Computed values

- Mg4IrPtSi2(11-20) (P-6m2), t_film = 8.4 Å: rMS-RPBEl calculated bandgap energy 0.00 eV
- Hf4CoP(101) (P4/mcc), t_film = 6.1 Å: r2SCAN meta-GGA average distance from each atom to its closest neighbor 2.586 Å, distance between the top and bottom atomic planes of the slab 4.642 Å, smallest interatomic separation 2.512 Å
- Ta3Mo3C4 (P4mm): r2SCAN+SOC average DOS within approximately ±0.4 eV of the Fermi level 0.498 states/eV per atom
- Sc5SbTe4(100) (I4/m), t_film = 9.2 Å: DFT-LDA vacuum work function 3.63 eV
- Ba6Cu3Al2Ga19 (C2), mid pair: HSE06 hybrid DFT (remark: doubtful: it includes the strain energy of another functional's geometry) pair interaction energy (negative = attractive) 0.005 eV
- Zr2Nb2Ru (R3m): LDA (VWN) (remark: doubtful: it includes the strain energy of another functional's geometry) ΔH_mix relative to Zr4Ru (R-3m) and Nb4Ru (R-3m) 53.04 meV atom⁻¹
- Zr4RhGa (I422): PET-OMat-S (machine-learned potential) formation energy from the elements -0.49 eV/atom
- Sc12TiIn3 (P4/mmm), neutral Ti_{Sc} (site 3 of 5), vs. pure elements, 32 atoms/cell: GGA-PBEsol defect formation enthalpy ΔHf 0.53 eV
- RbUAuSe3 (Cmcm): GGA-PBEsol total magnetic moment per atom 0.33 μ_B/atom
- VTa2NbC4 (R-3m), Mo_{Nb}, 1-in-4 replacement: r2SCAN meta-GGA average DOS within approximately ±0.4 eV of the Fermi level 0.370 states/eV per atom
- TaRh2Ni(100) (I4/mmm), t_film = 3.9 Å: GGA-PBEsol surface energy per unit area 2.71 J/m^2
- LaIr2GeP (P4/nmm): HSE06 hybrid DFT (remark: doubtful: it includes the strain energy of another functional's geometry) formation energy from the elements -1.05 eV/atom
- Mo5Ge3C (P6_3/mcm), Pb_{Mo} (8-fold site), 1-in-20 replacement: GGA-PBEsol average DOS within approximately ±0.4 eV of the Fermi level 0.716 states/eV per atom
- Ti2VC2(001) (C2/m), t_film = 22.1 Å: r2SCAN meta-GGA average distance from each atom to its closest neighbor 1.997 Å, distance between the top and bottom atomic planes of the slab 20.78 Å, smallest interatomic separation 1.807 Å
- YAu2Ga2(100) (P4/nmm), t_film = 10.6 Å: HISS calculated bandgap energy 0.00 eV
- FeCoPt2 (Cm): SevenNet-l3i5 (machine-learned potential) volume per atom 13.5 Å^3/atom